Simulation summary

a-HfO$_2$–Al$_2$O$_3$ (85.7 mol% HfO$_2$, 14.3 mol% Al$_2$O$_3$) was studied in r2SCAN+rVV10 (remark: a learned potential made the glass; this method failed its lab check; its conductivities tend to be low), where its vibrational thermal conductivity at 100 K in the Allen–Feldman model equals 0.381 W/(m·K), its vibrational thermal conductivity at 150 K in the Allen–Feldman model equals 0.540 W/(m·K), its vibrational thermal conductivity at 200 K in the Allen–Feldman model equals 0.666 W/(m·K), its vibrational thermal conductivity at 250 K in the Allen–Feldman model equals 0.760 W/(m·K), its vibrational thermal conductivity at 400 K in the Allen–Feldman model equals 0.918 W/(m·K) and its vibrational thermal conductivity at 500 K in the Allen–Feldman model equals 0.968 W/(m·K).

Within r2SCAN+rVV10, a-BaO–ZrO$_2$–La$_2$O$_3$ (43.8 mol% BaO, 37.9 mol% ZrO$_2$, 18.3 mol% La$_2$O$_3$) (remark: a learned potential made the glass; this method failed its lab check; its conductivities tend to be low) is found to have a vibrational thermal conductivity at 600 K in the Allen–Feldman model of 0.688 W/(m·K).

a-Sn$_{13}$Ge$_5$Sb$_6$Se$_{76}$ (at.%) was studied in r2SCAN+rVV10 (remark: a learned potential made the glass; this method failed its lab check; its conductivities tend to be low), where its vibrational thermal conductivity at 600 K in the Allen–Feldman model equals 0.141 W/(m·K).

a-HfO$_2$–Ta$_2$O$_5$ (81 mol% HfO$_2$, 19 mol% Ta$_2$O$_5$) was studied in r2SCAN+rVV10 (remark: a learned potential made the glass; this method failed its lab check; its conductivities tend to be low), where its vibrational thermal conductivity at 600 K in the Allen–Feldman model equals 0.960 W/(m·K).